{"compound": "ZrV4Nb3N8", "space_group": "R3m", "system": "at 10 GPa", "method": "CHGNet 0.3.0 (machine-learned potential)", "cell volume per atom [Å³/atom]": 9.7}
{"compound": "MnFePtNi", "space_group": "No. 25", "method": "MACE-MPA-0 (machine-learned potential)", "cell volume per atom [Å³/atom]": 13.2}
{"compound": "ZrTi3O8", "space_group": "Cm", "system": "-3% biaxial strain in the (010) plane", "method": "rigid-ion Morse (force field)", "cell volume per atom [Å³/atom]": 11.7}
{"compound": "GeSiO₄", "space_group": "No. 65", "system": "at 6 GPa", "method": "PBE", "cell volume per atom [Å³/atom]": 8.7}